{"formula": "K single atom + V_S(top) + V_S(bottom), nearest pair, in free-standing 1T-SnS₂ monolayer", "xc": "r²SCAN+rVV10", "remark": "this method missed its lab check", "E_sheet + E_free atom − E_sheet+atom at the most stable site [eV]": 2.82, "energy relative to bulk K at its deepest site [eV]": -1.90, "lowest-energy-site energy with respect to an adatom on the pristine monolayer [eV]": -0.08}
{"formula": "one Li atom on a free-standing pristine MoTe₂ monolayer with the trigonal prismatic 1H structure", "xc": "rev-vdW-DF2 on r²SCAN+rVV10 geometries", "remark": "the same calculation in r2SCAN+rVV10 missed its lab check", "E_sheet + E_free atom − E_sheet+atom at the most stable site [eV]": 1.33, "relative energy of the permeation transition state (reference: isolated atom) [eV]": 0.16}
{"formula": "Cu single atom + V_S(top) + V_S(bottom), nearest pair, in free-standing 1T-TiS₂ monolayer", "xc": "r²SCAN+rVV10", "remark": "this method missed its lab check; includes a lasting relaxation of the sheet; the empty opening is metastable", "E_sheet + E_free atom − E_sheet+atom at the most stable site [eV]": 3.67, "relative energy of the permeation transition state (reference: isolated atom) [eV]": -2.61, "energy relative to bulk Cu at its deepest site [eV]": 0.46, "transition-state energy for passing through the sheet, relative to bulk Cu [eV]": 1.53, "lowest-energy-site energy with respect to an adatom on the pristine monolayer [eV]": -0.10, "transition-state energy for passing through the sheet, relative to an adatom on the pristine sheet [eV]": 0.97}
{"formula": "one Ag atom on free-standing graphene with a divacancy whose 4 rim atoms are replaced by O", "xc": "r²SCAN+rVV10", "remark": "this method missed its lab check", "E_sheet + E_free atom − E_sheet+atom at the most stable site [eV]": 0.30, "relative energy of the permeation transition state (reference: isolated atom) [eV]": 1.51, "energy relative to bulk Ag at its deepest site [eV]": 2.86, "transition-state energy for passing through the sheet, relative to bulk Ag [eV]": 4.68, "lowest-energy-site energy with respect to an adatom on the pristine monolayer [eV]": -0.03, "transition-state energy for passing through the sheet, relative to an adatom on the pristine sheet [eV]": 1.79}
{"formula": "one Al atom on free-standing monolayer 1H-MoS2 with a 21.8° tilt boundary of pentagons and heptagons, with Mo-Mo bonds", "xc": "RPBE on r²SCAN+rVV10 geometries", "remark": "the same calculation in r2SCAN+rVV10 missed its lab check", "E_sheet + E_free atom − E_sheet+atom at the most stable site [eV]": 3.04, "lowest-energy-site energy with respect to an adatom on the pristine monolayer [eV]": -2.04}
{"formula": "free-standing pristine h-BN monolayer with one Ga adatom", "xc": "rev-vdW-DF2 on r²SCAN+rVV10 geometries", "remark": "the same calculation in r2SCAN+rVV10 missed its lab check", "E_sheet + E_free atom − E_sheet+atom at the most stable site [eV]": 0.31, "relative energy of the permeation transition state (reference: isolated atom) [eV]": 6.83}
{"formula": "one Ni atom on suspended single-layer 1H-TaS₂ with two vertically aligned S vacancies, one per face", "xc": "rev-vdW-DF2", "remark": "the same calculation in r2SCAN+rVV10 missed its lab check", "E_sheet + E_free atom − E_sheet+atom at the most stable site [eV]": 5.07, "relative energy of the permeation transition state (reference: isolated atom) [eV]": -4.22, "energy relative to bulk Ni at its deepest site [eV]": -0.19, "transition-state energy for passing through the sheet, relative to bulk Ni [eV]": 0.66, "lowest-energy-site energy with respect to an adatom on the pristine monolayer [eV]": -0.76, "transition-state energy for passing through the sheet, relative to an adatom on the pristine sheet [eV]": 0.08}
{"formula": "one Zn atom on suspended single-layer 1H-MoSe₂ with two vertically aligned Se vacancies, one per face", "xc": "rev-vdW-DF2 on r²SCAN+rVV10 geometries", "remark": "the same calculation in r2SCAN+rVV10 missed its lab check", "E_sheet + E_free atom − E_sheet+atom at the most stable site [eV]": 0.25, "relative energy of the permeation transition state (reference: isolated atom) [eV]": 2.21, "lowest-energy-site energy with respect to an adatom on the pristine monolayer [eV]": -0.10, "transition-state energy for passing through the sheet, relative to an adatom on the pristine sheet [eV]": 2.36}
{"formula": "Cu", "sg": "Fm-3m", "case": "Mo_Cu-O_i pair, 108-site supercell, pair separation 1.91 Å, 4 common host neighbors, O coordinated by 5 Cu", "xc": "r²SCAN", "remark": "not checked against measurements", "binding energy (positive for attraction) [eV]": 0.687}
{"formula": "one Ni atom on free-standing pristine monolayer h-BN, at 6% biaxial tension", "xc": "RPBE on r²SCAN+rVV10 geometries", "remark": "the same calculation in r2SCAN+rVV10 missed its lab check", "E_sheet + E_free atom − E_sheet+atom at the most stable site [eV]": 0.88, "relative energy of the permeation transition state (reference: isolated atom) [eV]": 1.69}
{"formula": "one Sn atom on free-standing pristine monolayer 1T-ZrS2", "xc": "rev-vdW-DF2 on r²SCAN+rVV10 geometries", "remark": "the same calculation in r2SCAN+rVV10 missed its lab check; may not be converged", "E_sheet + E_free atom − E_sheet+atom at the most stable site [eV]": 2.68, "relative energy of the permeation transition state (reference: isolated atom) [eV]": 1.24}
{"formula": "single Cs atom on freestanding h-BN monolayer with a 21.8° tilt grain boundary of pentagon-heptagon (5-7) pairs containing B-B bonds", "xc": "rev-vdW-DF2 on r²SCAN+rVV10 geometries", "remark": "the same calculation in r2SCAN+rVV10 missed its lab check", "E_sheet + E_free atom − E_sheet+atom at the most stable site [eV]": 0.69, "relative energy of the permeation transition state (reference: isolated atom) [eV]": 8.89, "lowest-energy-site energy with respect to an adatom on the pristine monolayer [eV]": -0.39, "transition-state energy for passing through the sheet, relative to an adatom on the pristine sheet [eV]": 9.19}